Task: estimate the r2SCAN+rVV10 result for CH3 on the Ru(0001) surface covered by one monolayer of H occupying fcc threefold hollows (molecularly adsorbed at 0.99 per nm²) (remark: at best metastable, as a reacted form is lower in r2SCAN+rVV10).
Answer: length of the shortest adsorbate-to-surface C-Ru bond 2.21 Å and largest-magnitude change in C-H bond length on adsorption (signed) 0.010 Å